First-principles data

Pb2ZrTiO6 [R3m, No. 160], substitutional Ir impurity at the Ti site (IrTi)
functional: r²SCAN
remark: this charge state isn't settled
nearest-neighbor Ir-O distance (charge state +4): 1.88 angstrom
magnitude of the Ir displacement from its lattice site for defect charge +4: 0.12 angstrom

rhombohedral YOF, substitutional Ir impurity at the Y site (IrY)
functional: HSE
nearest-neighbor Ir-O distance (charge state +3): 1.74 angstrom
magnitude of the Ir displacement from its lattice site for defect charge +3: 0.26 angstrom
nearest-neighbor Ir-O distance (charge state +2): 1.84 angstrom
magnitude of the Ir displacement from its lattice site for defect charge +2: 0.27 angstrom
nearest-neighbor Ir-O distance (charge state 0): 1.87 angstrom
magnitude of the Ir displacement from its lattice site for defect charge 0: 1.05 angstrom